DFT results

When Be₇PdNb (R-3m) is calculated with r2SCAN+rVV10, the calculated band gap is 0.00 eV.